Calculated properties

| Formula | Space group | Theory | Calculated bandgap [eV] |
|---|---|---|---|
| Fe2 S3 Se1 | R-3 | HSE06 hybrid DFT | 1.8 |
| Ga1 Lu1 O5 Sr2 | Ima2 | HSE06 hybrid DFT | 3.8 |
| CsPbAs | Pmn21 | HSE06 hybrid DFT | 0.6 |
| Br1 I1 Tl2 | Fm-3m | HSE06 hybrid DFT | 2.3 |